Simulation summary

compound & case & method & remark & result \\
\hline
uncoated rutile-phase TiO$_2$(110) & ordered monolayer of the carboxylic acid C13H26O2 (R-COOH → RCOO* + H*, R = dodecyl, H* on a surface anion) & r²SCAN+rVV10 on rev-vdW-DF2 geometries & this kind of calculation missed its lab check; sensitive to the slab's thickness; at one density or more, not every molecule is bonded to the surface; at one density or more, protons moved, so the layer isn't quite the equation's product & energetically most favorable coverage on a per-molecule basis (out of 2.61, 3.49 and 5.23) 2.61 molecules/nm² \\
clean niobium (110) surface & ordered monolayer of the thiol C18H38S (R-SH → RS* + ½ H2, R = octadecyl) & rev-vdW-DF2 & this kind of calculation missed its lab check & energetically most favorable coverage on a per-molecule basis (out of 3.72, 4.34 and 5.21) 4.34 molecules/nm² \\
clean aluminum (111) surface & ordered monolayer of the phosphonic acid C7H9O3P (R-PO(OH)2 → RPO3H* + ½ H2, R = benzyl) & optB88-vdW on rev-vdW-DF2 geometries & this kind of calculation missed its lab check & energetically most favorable coverage on a per-molecule basis (out of 3.63, 4.15 and 4.84) 3.63 molecules/nm² \\
bare Co(0001) & ordered monolayer of the sulfonic acid C10H5F17O3S (R-SO3H → RSO3* + ½ H2, R = 1H,1H,2H,2H-perfluorodecyl) & rev-vdW-DF2 & this kind of calculation missed its lab check & energetically most favorable coverage on a per-molecule basis (out of 2.72, 3.17 and 3.81) 2.72 molecules/nm² \\